V_O with 2 added F near the m-HfO₂(001)/a-SiO₂ interface, interface 1, 0.7 Å deep in the monoclinic HfO₂ by HSE (remark: one site in one model; not checked against measurements) -> passivation reaction energy (negative if exothermic) exchanging atoms with F2 molecules (Fermi level at mid-gap of monoclinic HfO2) -7.70 eV, passivation reaction energy (negative if exothermic) from 2 HF, releasing H2 (Fermi level at mid-gap of monoclinic HfO2) -1.89 eV